Calculated properties

PBEsol predicts that a (0 0 1) slab of low cristobalite (SiO2) (d_slab = 5.3 Å) has a surface energy of 2.1 J/m². Experiment gives SiO2 (phase not stated) a mean surface energy of 0.2577 J/m² (powder, filler surface in air, sum of dispersion and polar components, gravimetric wetting measurement). r2SCAN predicts that the intermetallic AuGaAl(1 1 0) surface (P4mm) (d_slab = 12.9 Å) (remark: doubtful: it includes the strain energy of another functional's geometry) has a surface energy of 0.7 J/m². PBEsol predicts that the (110) surface of LiTiO2 (P4/mmm) (6.3 Å film) has a surface energy of 1.0 J/m². LDA predicts that a (0001) slab of vanadium germanide VGe2 (P6_222) (d_slab = 8.8 Å) (remark: doubtful: it includes the strain energy of another functional's geometry) has a surface energy of 1.9 J/m². Stillinger-Weber (force field) predicts that the ordered Cd0.5Hg0.5S(11-20) surface (P3m1) (d_slab = 8.4 Å) has a surface energy of 0.8 J/m². PBE predicts that the Zn2SiO4 phase II(1 1 0) surface (d_slab = 12.4 Å) (remark: doubtful: it includes the strain energy of another functional's geometry) has a surface energy of 0.9 J/m². PBE gives the (10-10) surface of MoAl5 (P6322) (12.8 Å film) a surface energy of 1.9 J/m². PBE predicts that the (110) surface of Ti3Co2NiSi3 (Amm2) (5.2 Å film) has a surface energy of 2.5 J/m². PBE+D3 predicts that the (11-20) surface of GaAlO3 (R3c) (7.3 Å film) (remark: doubtful: it includes the strain energy of another functional's geometry) has a surface energy of 2.0 J/m². r2SCAN predicts that a (0 0 1) slab of chlorargyrite (AgCl) (d_slab = 8.4 Å) (remark: doubtful: it includes the strain energy of another functional's geometry) has a surface energy of 0.3 J/m². PET-MAD-S 1.6 (machine-learned potential) gives the (11-20) surface of TaNbC2 (P-6m2) (5.6 Å film) a surface energy of 2.6 J/m². PBE gives the (11-20) surface of Zn2SSe (P3m1) (3.9 Å film) a surface energy of 0.2 J/m². RPBE predicts that the PdPtGeSi(0 1 0) surface (P2_1/m) (d_slab = 7.2 Å) (remark: doubtful: it includes the strain energy of another functional's geometry) has a surface energy of 1.1 J/m². PBEsol predicts that the ordered Sc0.5Al0.5N(1 1 0) surface (P4/mmm) (d_slab = 10.7 Å) has a surface energy of 1.1 J/m². PET-OMat-S (machine-learned potential) gives the alpha-Ta2C(10-10) surface (P-3m1) (d_slab = 10.7 Å) a surface energy of 3.2 J/m². MACE-MPA-0 (machine-learned potential) gives the (100) surface of YPtGa3 (I-4m2) (8.1 Å film) a surface energy of 1.1 J/m². PET-OMat-S (machine-learned potential) predicts that the Zn2MgS2Se(1 0 0) surface (I-4m2) (d_slab = 8.0 Å) has a surface energy of 0.4 J/m². PBE+D3(BJ) predicts that the wurtzite CdS(10-10) surface (d_slab = 7.2 Å) has a surface energy of 0.5 J/m². PBE gives the ordered Zr0.5Ti0.5Si(1 0 0) surface (Pmn2_1) (d_slab = 3.7 Å) a surface energy of 1.9 J/m². RPBE gives the beta-Mg2Si(1 1 0) surface (d_slab = 6.7 Å) (remark: doubtful: it includes the strain energy of another functional's geometry) a surface energy of 0.8 J/m². WC predicts that the (010) surface of VW3 (Cmmm) (4.4 Å film) (remark: doubtful: it includes the strain energy of another functional's geometry) has a surface energy of 3.4 J/m². SevenNet-l3i5 (machine-learned potential) predicts that a (11-20) slab of magnesium cadmium zinc oxide MgCdZnO3 (P3m1) (d_slab = 4.7 Å) has a surface energy of 1.2 J/m². TPSS gives the β-AlLi5O4(0 1 0) surface (d_slab = 6.4 Å) (remark: doubtful: it includes the strain energy of another functional's geometry) a surface energy of 1.0 J/m². PET-OMAD-S (machine-learned potential) gives the Ga3PBi2(1 0 0) surface (Imm2) (d_slab = 4.2 Å) a surface energy of 0.4 J/m².